{"formula": "Na3In2CrO6", "sg": "C2/m", "xc": "r²SCAN+U", "maximum sphere-projected spin moment [μ_B]": 2.51}
{"formula": "Rb2AcNpO6", "sg": "Fm-3m, no. 225", "xc": "r²SCAN shifted to the HSE06 gap", "long-wavelength refractive index": 1.98, "ion-clamped dielectric constant": 3.90, "index of refraction at 589 nm": 2.04, "Vd": 21, "E_onset (direct absorption, α = 1/μm) [eV]": 4.07, "computed blueshift of the absorption onset from the bandgap [eV]": 1.06}